Simulation summary

VZrTaO6 (P42nm) by PET-OMat-S (machine-learned potential) => lowest optical phonon at the zone centre (negative if imaginary) 52.02 cm⁻¹
GaAu2Sb (R-3m) by PET-OMAD-S (machine-learned potential) (remark: doubtful: it relaxed to a cell whose proportions differ from the given one's by over 8%) => lowest optical phonon at the zone centre (negative if imaginary) 70.46 cm⁻¹
ordered Mg0.5Zn0.5S (Pna21) by r2SCAN => lowest optical phonon at the zone centre (negative if imaginary) 75.49 cm⁻¹, mean electronic relative permittivity 4.486, long-wavelength refractive index (mean over directions) 2.118
ordered Ga0.6Al0.4N (I-4m2) by PBEsol => lowest optical phonon at the zone centre (negative if imaginary) 139.3 cm⁻¹, mean lattice thermal conductivity at 300 K 96.91 W/(m K), lattice thermal conductivity across the c axis at 300 K 116.2 W/(m K), mean lattice thermal conductivity at 300 K with a single isotope of each element 105.8 W/(m K); vs experiment: Ga0.6Al0.4N (alloy, P63mc): thermal conductivity 25 W/(m K) (300 K, 0.7 um thick HVPE film on sapphire, 3-omega)